Computed values

bare TiN(100), surface Ti atom (bonded to 5 N, and to N of the adsorbate; 0.2 Å above the adsorbate-free surface's top heavy atom) beside intact adsorbed NO, coverage 0.86 per nm²
functional: r²SCAN+rVV10
shortest Ti–N bond length: 2.17 Å
max. Ti-N bond distance: 2.31 Å
surface–adsorbate Ti–N bond length: 1.82 Å